Calculated properties

* Pb$_6$SnSSe$_6$ in Cm, neutral $\mathrm{V_{Pb}}$ center (site 3 of 6), 42 atoms per supercell, pure elements as reference: HSE06 (remark: doubtful: it includes the strain energy of another functional's geometry) formation energy 2.13 eV
* Ti$_4$Ir$_3$ in P6$_3$/m: PBEsol (remark: without LO-TO splitting) highest zone-center phonon 308 cm⁻¹
* HfPdGa$_2$ in Pnma, (100) surface plane, 6.5 Å thick film: rev-vdW-DF2 (remark: doubtful) work function 4.52 eV
* SnPb$_2$Mg$_2$Se$_2$Te$_3$ in Imm2: HSE06 (remark: doubtful: the cell and its end members may not have kept one structure) energy of mixing from Pb3Mg2Se2Te3 and Sn3Mg2Se2Te3 in the Immm structure 1.236 meV/atom
* ZrS$_2$ in C2/m: r²SCAN lattice constant a 18.90 Å, lattice constant b 3.714 Å, lattice constant c 5.952 Å
* MgLa2Y in C2/m: HISS computed band gap 0.00 eV
* Sc$_3$Ga in Pm$\bar{3}$m: SevenNet-l3i5 (machine-learned potential) formation energy -0.34 eV per atom
* Ba$_2$MoO$_4$ in I4/mmm, (001) surface plane, 6.7 Å thick film: r²SCAN mean distance to the nearest neighbour 2.251 Å, distance between the film's outermost nuclei 4.131 Å, shortest distance between two atoms 1.994 Å
* MoBr$_3$ in Pmmn: PBEsol+DMFT largest lasting moment of a d shell in the paramagnet 2.051 μB, largest instantaneous moment of a d shell 2.452 μB
* CaMn$_2$SnO$_6$ in R3, $\mathrm{Co_{Mn}}$ center (site 2 of 2), on 1 of 8 sublattice sites: BEEF-vdW net spin moment of the cell 30 μB, largest spin moment on one atom 4.364 μB
* LaIr$_2$SnSb in P4/nmm, (100) surface plane, 6.6 Å thick film: HSE06 (remark: doubtful: it includes the strain energy of another functional's geometry) surface energy 1.25 J/m²
* Pb$_4$Sn$_4$S$_7$Se in Pm, neutral $\mathrm{V_{Pb}}$ center (site 2 of 4), 32 atoms per supercell, pure elements as reference: HSE06 (remark: doubtful: it includes the strain energy of another functional's geometry) formation energy 1.15 eV